Simulation summary

With HSE06 ΔSCF on r2SCAN+rVV10 geometries, we obtain for a surface Hf atom (bonded to 6 O, and to O of the adsorbate; 1.0 Å below the adsorbate-free surface's top heavy atom) beside the adsorbed product of the step O-H* + O-MoO2Cl* → (O)2MoO2* + HCl (earlier: MoO2Cl2 binds at O-H and loses Cl as HCl) on hydroxylated (001) surface of monoclinic HfO2 with 7.6 bridging OH groups per nm² (areal coverage of 0.95 per square nanometer) (remark: its lab check passed, but had no case like this; the product may have lower forms; less sure for a transition metal in a compound) a core-level Hf 4f7/2 binding-energy shift (relative to the substrate's own line) of -0.02 eV.